| Formula | Space group | Case | Functional | Result | measured |
|---|---|---|---|---|---|
| ordered In₀.₇₅Al₀.₂₅N | Pmn2₁ | - | r²SCAN with spin-orbit coupling | spin splitting at the top of the valence band with the r2SCAN meta-GGA 0.000 meV; VBM k-linear spin-splitting strength (r2SCAN+SOC) 0.02 eV Å; Rashba-like share of the spin pattern at the top of the valence band (r2SCAN meta-GGA) 0.00 %; conduction-band-edge spin splitting calculated with r²SCAN 0.000 meV; coefficient of the k-linear term in the conduction-band-edge spin splitting calculated with r2SCAN 0.02 eV Å | - |
| two-layer pseudowollastonite (CaSiO₃) | C2/c | - | DFT (r2SCAN) | static εr 9.1 | static permittivity = 6.82 (α, ceramic, microwave frequency) |
| Pd3Ge2 | Cmcm | - | DFT (r2SCAN) | average energy of a set of vacancies 0.80 eV | - |
| In₂Au₂Sr | Pnma | (302)-oriented surface | DFT (r2SCAN) | surface energy γ 0.75 J m-2 | - |